Simulation summary

At the PBE0@PBE level, neutral antisite sulfur on the selenium sublattice (site 1 of 2) in monoclinic SeS (selenium monosulfide) [C2] (24-atom supercell) shows a calculated largest eigenvalue gap in the neighborhood of the Fermi level of 2.353 eV and a calculated energy separation between the highest filled and lowest empty states of 2.353 eV.

According to r2SCAN meta-GGA, the (11-20) facet of rhombohedral V2CSi [R-3m] (7.2 Å thick layer) has a surface energy of 2.40 J/m².

At the DFT-LDA level, the (10-10) facet of wurtzite magnesium selenide (11.0 Å thick layer) shows an ionization potential (IP) of 6.47 eV.

At the HSE06+D4 level, rhombohedral InGaO3 [R-3] shows a calculated largest eigenvalue gap in the neighborhood of the Fermi level of 3.053 eV and a calculated energy separation between the highest filled and lowest empty states of 3.053 eV. In the lab, InGaO3 (β-Ga2O3 type, C2/m) shows a band gap of 3.3 eV (approximate).

According to DFT (PBEsol), rhombohedral HfZrCO [R3m] has a cell length a of 3.241 Å and a c lattice constant of 16.03 Å.

At the PBEsol+D3(BJ) level, a neutral O vacancy (site 2 of 6) in CaZn5O6 [P3m1] (36-atom cell, from the pure elements) (remark: doubtful: it includes the strain energy of another functional's geometry) shows a defect formation enthalpy ΔH_f of 4.71 eV.

According to DFT-LDA, monoclinic In2AlGaO6 [Cm] has a ΔE_f of -2.16 eV atom⁻¹.

According to DFT-LDA, an atomically thin sheet of triclinic Cd3Br4Cl2 [P-1] (2 monolayers) (remark: doubtful) has a m_h* (harmonic average over directions) of 1.544 mₑ.

At the HSE06@PBE level, Mo4Se7Te [P3m1] shows a calculated largest eigenvalue gap in the neighborhood of the Fermi level of 1.002 eV and a calculated energy separation between the highest filled and lowest empty states of 1.002 eV.

According to DFT (PBEsol), a (110)-oriented film of NbO (niobium(II) oxide) (t ≈ 8 Å, outermost Nb atoms replaced with Sb) has a mean NN distance of 2.051 Å, a thickness between the outermost atoms of 6.391 Å and a distance from a substituted site to the nearest host atom in the film of 2.116 Å.

At the PET-OMat-S (machine-learned potential) level, the (010) facet of monoclinic WMo2AlN4 [Cm] (6.2 Å thick layer) shows a surface energy of 1.21 J/m².

At the DFT (PBEsol) level, the (001) facet of orthorhombic Pb3SSe2 [Immm] (12.8 Å thick layer) shows a surface energy of 0.39 J/m².

According to PBE0@PBE, the (11-20) facet of rhombohedral Mg2PBr [R3m] (4.2 Å thick layer) has a calculated bandgap energy of 3.25 eV.

At the DFT (PBE) level, the (001) facet of monoclinic Co2GeSi [P2_1] (13.6 Å thick layer) shows a calculated bandgap energy of 0.00 eV.

At the DFT-LDA level, orthorhombic MgCuAg [Imma] shows an average distance from Ag to its 6 nearest neighbors of 2.599 Å.

According to PBEsol+D3, the (110) facet of tetragonal zinc(II) fluoride (6.8 Å thick layer) has a calculated E_g^dir of 3.731 eV. In experiments on bulk ZnF2 (P42/mnm), the band gap is 7.0 eV.